Calculated properties

Q: What does LAK on r2SCAN geometries give for an In atom (neighbours O at 2.06, 2.08, 2.10, 2.15 and 2.26 Å; nearest metal Zn at 3.05 Å; 2.67 Å from the defect) at interstitial H (charge +1; as a hydroxyl; nearest metals Zn at 2.5 Å, In at 2.6 Å, In at 2.7 Å, Zn at 2.9 Å and In at 3.1 Å) in amorphous In-Ga-Zn oxide (In:Ga:Zn = 2:1:2) (remark: such values missed their lab check, which had only other elements; a learned potential made the glass)?
A: The quadrupole coupling C_Q of ¹¹⁵In is 183 MHz and the field-gradient asymmetry η is 0.77.

Q: What does LAK on r2SCAN geometries give for an In atom (bonded to 5 O; to 6 O without the defect; 2.30 Å from the defect) at an O vacancy (charge +2; the missing O was bonded to 2 In and 1 Ga; nearest metals In at 2.2 Å, In at 2.3 Å, Ga at 2.8 Å, Ga at 3.3 Å and Ga at 3.5 Å) in amorphous In-Ga oxide (In:Ga = 1:2) (remark: such values missed their lab check, which had only other elements; a learned potential made the glass; includes a lasting rearrangement of the glass)?
A: The quadrupole coupling C_Q of ¹¹⁵In is 246 MHz.

Q: What does LAK on r2SCAN geometries give for an In atom (bonded to 6 O; 2.71 Å from the defect) at interstitial H (charge +1; as a hydroxyl; nearest metals Ga at 2.5 Å, Ga at 2.6 Å, In at 2.7 Å, Ga at 3.2 Å and Ga at 3.4 Å) in amorphous InGaO_x (In/Ga = 1/5) (remark: such values missed their lab check, which had only other elements; a learned potential made the glass; includes a lasting rearrangement of the glass)?
A: The quadrupole coupling C_Q of ¹¹⁵In is 131 MHz.

Task: estimate the r2SCAN meta-GGA result for an In atom (bonded to 6 O at 2.10 to 2.48 Å) in a-In–Ga–Zn–O with cation ratio In:Ga:Zn = 4:1:1 (no defects, quench #5) (remark: such values missed their lab check, which had only other elements; a learned potential made the glass; the sign means little, as η is near 1).
Answer: quadrupole coupling C_Q of ¹¹⁵In 178 MHz and field-gradient asymmetry η 0.99

Task: estimate the r2SCAN meta-GGA result for an In atom (bonded to 6 O at 2.09 to 2.27 Å) in amorphous In-Ga oxide (In:Ga = 2:1) (defect-free, quenched sample 4) (remark: such values missed their lab check, which had only other elements; a learned potential made the glass).
Answer: quadrupole coupling C_Q of ¹¹⁵In 215 MHz and field-gradient asymmetry η 0.87

Q: What does r2SCAN meta-GGA give for an In atom (bonded to 5 O at 2.08 to 2.20 Å) in a-In–Ga–Zn–O with cation ratio In:Ga:Zn = 2:3:1 (no defects, quench #4) (remark: such values missed their lab check, which had only other elements; a learned potential made the glass)?
A: The quadrupole coupling C_Q of ¹¹⁵In is -187 MHz and the field-gradient asymmetry η is 0.76.

Q: What does LAK on r2SCAN geometries give for an In atom (bonded to 6 O; to 5 O without the defect; 2.69 Å from the defect) at interstitial H (charge +1; as a hydroxyl; nearest metals Ga at 2.4 Å, Zn at 2.7 Å, In at 2.7 Å, Ga at 2.8 Å and In at 3.2 Å) in a-In–Ga–Zn–O with cation ratio In:Ga:Zn = 3:2:1 (remark: such values missed their lab check, which had only other elements; a learned potential made the glass)?
A: The quadrupole coupling C_Q of ¹¹⁵In is 286 MHz.

Task: estimate the HSE06 on r2SCAN geometries result for an In atom (bonded to 6 O at 2.13 to 2.37 Å) in a-In–Ga–Zn–O with cation ratio In:Ga:Zn = 5:1:3 (no defects, quench #6) (remark: such values missed their lab check, which had only other elements; a learned potential made the glass; the sign means little, as η is near 1).
Answer: quadrupole coupling C_Q of ¹¹⁵In 101 MHz